Computed values

formula  system  method  remark  harmonic wavenumber (intensity-weighted mean) [cm-1]
silylated amorphous SiO₂ at coverages of 2.1 nm⁻² for OSi(CH3)3 and 2.1 nm⁻² for OH  band of the rock of CH3 bonded to Si (the 3rd highest in wavenumber of 3 such; 4 modes per cell), supercell cross-section 1.5 nm²  rev-vdW-DF2  such values missed their lab check in r2SCAN+rVV10; one small patch, and a learned potential made the glass  668